{"compound": "Zn2SnS4", "space_group": "I-42m", "method": "DFT-r2SCAN", "mass-specific isochoric heat capacity at 298 K [J/(g K)]": 0.418}
{"compound": "Mg2ZnAs2", "space_group": "P3m1, #156", "method": "DFT-r2SCAN", "mass-specific isochoric heat capacity at 298 K [J/(g K)]": 0.443}